Calculated properties

DFT (LDA) predicts that Lu-doped wurtzite GaN with Lu on 16.7% of cation sites ((0001) film at 0% biaxial strain, one quasi-random Ga40Lu8N48 cell) (remark: not checked against measurements) has a kt² of 5.0 %.

r²SCAN+rVV10 predicts that Gd-doped wurtzite GaN with Gd on 33.3% of cation sites ((0001) film at +3% biaxial strain, one quasi-random Ga32Gd16N48 cell) (remark: not checked against measurements) has a kt² of 11.6 %.

DFT (LDA) gives wurtzite AlN:Mg,Zr (25 cation% Mg, 25 cation% Zr, substituted as whole cation columns along c) (stress-free, Al24Mg12Zr12N48 cell) (remark: the same calculation in r2SCAN+rVV10 missed its lab check) a kt² of 23.7 %.

DFT (LDA) predicts that (Mg, Hf)-codoped w-AlN with Mg on 16.7% and Hf on 16.7% of cation sites (stress-free, one quasi-random Al32Mg8Hf8N48 cell) (remark: the same calculation in r2SCAN+rVV10 missed its lab check) has a kt² of 21.6 %.